formula  case  theory  remark  result
InGaZnO4 in a low-density amorphous state at 5.24 g/cm³  In atom (bonded to 5 O; to 4 O without the defect; 3.43 Å from the defect) at an O vacancy (charge +2; the missing O was bonded to 3 In and 1 Zn; nearest metals In at 2.4 Å, In at 2.6 Å, Zn at 2.8 Å, In at 3.2 Å and Zn at 3.3 Å)  DFT (r2SCAN)  not checked against measurements; a learned potential made the glass; includes a lasting rearrangement of the glass; without the cell's charged background, about 0.2 eV higher per unit of positive charge; with the core hole its sign may differ  ΔEB(In 1s, initial state) with respect to the pristine-film In average -0.35 eV; initial-state In 1s core-level shift (CLS) from the same atom's binding energy in the pristine structure -0.33 eV
SiOCH, modeled as methylated amorphous SiO2 with 2.8 Si-CH3 and 1.4 OH per nm²  reaction Ru(tmm)(CO)3 → Ru(tmm)(CO)2* + CO (Ru(tmm)(CO)3 = tricarbonyl(trimethylenemethane)ruthenium) at a full inhibitor layer of butylphosphonic acid (bound by BuPO3H2 + OH* → PC4H10O3* + H2O; 0.7 per nm²), 1.45 nm² cell, gas at 10 Pa  transition-state theory on ωB97M-V//r2SCAN+rVV10  not checked against measurements; one patch of a glass that a learned potential made; the slab may have a lower form; with estimated vibrations  activation energy of the reaction from the adsorbed state, from the local Arrhenius slope at 250 °C 1.62 eV; base-10 logarithm of the unimolecular rate constant from the adsorbed state in s⁻¹ at 250 °C -2.5; log10(k_rev/s⁻¹) at 250 °C 11.1; −kB d ln k_des/d(1/T) of the gaseous product at 250 °C 0.17 eV; log10 of the desorption rate constant of the gaseous product in s⁻¹ at 250 °C 12.4; log10 of the reaction probability per surface collision at 250 °C -14.9